[r2SCAN] Si2Al3 (R-3m): crystal density = 3.038 g/cm^3, mean nearest-neighbour (NN) spacing = 2.743 Å, a = 2.777 Å, length of lattice vector c = 33.66 Å, ⟨d⟩ from the Si site to its 12 NNs = 2.761 Å
[r2SCAN] CdInSbSe (R3m): crystal density = 5.513 g/cm^3, mean nearest-neighbour (NN) spacing = 2.712 Å, a = 4.518 Å, length of lattice vector c = 21.88 Å, ⟨d⟩ from the Sb site to its 4 NNs = 2.786 Å
[PBEsol] Zr3PtCu2Zn3 (P-62m): crystal density = 9.066 g/cm^3, mean nearest-neighbour (NN) spacing = 2.627 Å, a = 7.070 Å, length of lattice vector c = 3.351 Å, ⟨d⟩ from the Cu site to its 9 NNs = 2.685 Å
[r2SCAN] Y2Ge (R-3m): crystal density = 4.535 g/cm^3, mean nearest-neighbour (NN) spacing = 2.859 Å, a = 4.147 Å, length of lattice vector c = 18.47 Å, ⟨d⟩ from the Ge site to its 6 NNs = 2.859 Å
[r2SCAN] Cd3HgZn2Se6 (Cm): crystal density = 5.888 g/cm^3, mean nearest-neighbour (NN) spacing = 2.553 Å, a = 22.11 Å, lattice constant b = 4.225 Å, length of lattice vector c = 7.307 Å, lattice angle β of the conventional cell = 109.3 °
[r2SCAN] Mg3Mn2FePt6 (Cmmm) (remark: not the ground state): crystal density = 12.91 g/cm^3, mean nearest-neighbour (NN) spacing = 2.691 Å, a = 4.138 Å, lattice constant b = 12.39 Å, length of lattice vector c = 7.069 Å, average distance from Fe to its 12 nearest neighbors = 2.756 Å
[r2SCAN] ZrRuNiSi2 (I-4m2): crystal density = 7.056 g/cm^3, mean nearest-neighbour (NN) spacing = 2.441 Å, a = 3.818 Å, length of lattice vector c = 9.919 Å, ⟨d⟩ from the Ni site to its 4 NNs = 2.315 Å
[r2SCAN] ordered CdS0.75Te0.25 (P3m1): crystal density = 5.057 g/cm^3, mean nearest-neighbour (NN) spacing = 2.577 Å, a = 4.274 Å, length of lattice vector c = 13.98 Å, ⟨d⟩ from the Cd site to its 4 NNs = 2.624 Å
[r2SCAN] CoPtW2P4 (P-3m1): crystal density = 11.01 g/cm^3, mean nearest-neighbour (NN) spacing = 2.384 Å, a = 3.362 Å, length of lattice vector c = 11.49 Å, ⟨d⟩ from the Pt site to its 6 NNs = 2.462 Å
[r2SCAN] ZrTi2O (Imma) (remark: doubtful: the cells may differ in a second way, such as a distortion that only some of them made, so their differences needn't come from the stated change): crystal density = 5.650 g/cm^3, mean nearest-neighbour (NN) spacing = 2.127 Å, a = 6.081 Å, lattice constant b = 8.134 Å, length of lattice vector c = 4.823 Å, average distance from Zr to its 2 nearest neighbors = 2.319 Å
[r2SCAN] In3BAsSb3 (R3m): crystal density = 5.646 g/cm^3, mean nearest-neighbour (NN) spacing = 2.568 Å, a = 4.333 Å, length of lattice vector c = 43.17 Å, ⟨d⟩ from the B site to its 4 NNs = 2.511 Å
[r2SCAN+D3(BJ)] MoSnS2Se2 (P-6m2): crystal density = 5.615 g/cm^3, mean nearest-neighbour (NN) spacing = 2.571 Å, a = 3.448 Å, length of lattice vector c = 12.54 Å, ⟨d⟩ from the Mo site to its 6 NNs = 2.476 Å